| Compound | Space group | System | Method | Remark | Result | observed |
|---|---|---|---|---|---|---|
| ScIn5Al6O18 | Pmc21 | - | HSE06 | - | ρ 6.13 g/cm^3; E_compound − E_competing phases 54 meV per atom | - |
| hexagonal Mo3WN6 | P6_322 | - | r2SCAN | - | ρ 8.42 g/cm^3; E_compound − E_competing phases 27 meV per atom; cohesive energy of the solid 5.87 eV atom⁻¹; electronic density of states at the Fermi level N(E_F) 0.06 per eV per atom | - |
| triclinic Ga5Si | P-1 | - | r2SCAN | - | mean atomic volume 19.5 A^3/atom | - |
| tetragonal Zn3Si7P6 | P-42m | - | LAK | - | shear modulus μ 64 GPa; Young's modulus of elasticity 156 GPa | - |
| tetragonal BiTi2CsTe | I4mm | double counting: fixed, bands: r2scan, kelvin: 600 | r2SCAN+DMFT at 600 K with no U on the anions and a fixed double counting | - | magnetic-ion share of the DMFT DOS at the gap edge where that share is smaller (0 if gapless or if a wide band sets the gap) 0.00 % | - |
| tetragonal RuNbInS5 | I-4 | - | r2SCAN+rVV10 | - | mean atomic volume 19.8 A^3/atom | - |
| orthorhombic Nb2TaN5(100) slab | Cmcm | - | r2SCAN | - | E_surf 1.30 J/m^2 | - |
| trigonal CoBa4O4S(01-13) slab | P3m1 | - | r2SCAN | may be polar | E_surf 0.51 J/m^2 | - |
| Ta3Be12C10 | Pmm2 | - | r2SCAN | - | ρ 6.52 g/cm^3; cohesive energy of the solid 6.03 eV atom⁻¹; electronic density of states at the Fermi level N(E_F) 0.111 per eV per atom | - |
| LaGeO2(PO4) | P21/c | - | r2SCAN | - | theoretical direct gap E_g^dir 3.99 eV | - |
| NiPt2CuGe4 | P2/m | - | r2SCAN+rVV10 | - | compression modulus 157 GPa | - |
| ilmenite cadmium metastannate | R-3 | - | HSE06 | - | theoretical electronic band gap 2.79 eV | band gap = 3.07 eV (ilmenite) |
| monoclinic NiMgF5 | C2/c | - | r2SCAN | - | E_f -2.70 eV atom⁻¹ | - |
| orthorhombic KMnO4 (permanganate of potash) | Pnma | - | HSE06 | - | theoretical direct gap E_g^dir 3.29 eV | - |
| rhombohedral Mn3VNb2 | R-3m | - | r2SCAN | - | E_f -0.07 eV atom⁻¹ | - |
| monoclinic InSe (indium(II) selenide) | C2/m | - | G0W0 with spin-orbit coupling | - | theoretical electronic band gap 2.32 eV | InSe (phase not stated): band gap = 1.27 eV (single crystal, n-type, long-wavelength photoresponse cut-off, photocurrent spectrum cut-off) |
| triclinic V3O4 | P-1 | - | r2SCAN+U | - | theoretical electronic band gap 0.00 eV | - |
| tetragonal HfScYO5 | I4/mmm | - | r2SCAN | - | ρ 5.39 g/cm^3; cohesive energy of the solid 7.35 eV atom⁻¹ | - |
| monoclinic Co4Nd2CaSr | Pm | - | r2SCAN | - | mean atomic volume 25.9 A^3/atom | - |
| monoclinic Co2BiYSe5 | C2 | - | r2SCAN+rVV10 | - | theoretical direct gap E_g^dir 0.86 eV | - |
| cubic BiAs (bismuth arsenide) | Fm-3m | - | r2SCAN+rVV10 | - | mean atomic volume 26.5 A^3/atom | - |
| orthorhombic Pt3Ge2(201) slab | Pnma | - | r2SCAN | - | work function 4.99 eV | - |
| hexagonal OsRe4WC3 | P6_3mc | - | HSE06 | - | HSE06 bulk modulus 441 GPa; G_HSE06 305 GPa; Young's modulus calculated with HSE06 744 GPa | - |
| rhombohedral AlNiCo3Si3 | R3 | - | r2SCAN | - | magnetization M 0.00 Bohr magnetons per atom | - |